| Formula | Symmetry | System | Theory | Remark | Surface energy [J/m²] |
|---|---|---|---|---|---|
| MgHfIr$_2$ | No. 123 | (110) facet, 6.8-Å-thick slab | r²SCAN+SOC | doubtful: it includes the strain energy of another functional's geometry | 2.17 |
| BaAgBiSe$_3$ | No. 11 | (010) facet, 8.5-Å-thick slab | HSE06 | - | 0.40 |
| FeNi6 | R-3 | (10-11) surface, 12.3 Å film | PBEsol | - | 2.82 |
| Sc$_3$Se$_2$S | No. 71 | (100) facet, 3.7-Å-thick slab | N12 | doubtful: it includes the strain energy of another functional's geometry | 0.79 |
| C14 YRu$_2$ | - | (10$\bar{1}$0) facet, 13.5-Å-thick slab | PET-OMat-S (machine-learned potential) | - | 1.64 |
| Hf$_3$Co$_2$Au$_3$ | No. 189 | (10$\bar{1}$0) facet, 18.0-Å-thick slab | PBEsol | - | 2.47 |
| Pt$_3$Sn | No. 194 | (0001) facet, 9.2-Å-thick slab | r²SCAN+D3(BJ)+SOC | - | 1.63 |
| NaClF2 | R-3m | (10-10) surface, 8.6 Å film | PBEsol | - | 0.29 |